{"compound": "bare Ru(0001)", "system": "surface Ru atom (bonded to 9 Ru, and to O of the adsorbate; level with the adsorbate-free surface's top heavy atom; one of 3 alike) beside intact adsorbed Si(OEt)4, coverage 0.99 per nm²", "method": "r²SCAN+rVV10", "shortest Ru–Ru bond length [Å]": 2.59, "maximum bond distance r_max(Ru–Ru) [Å]": 2.77, "length of the Ru-O bond to the adsorbed species [Å]": 2.32}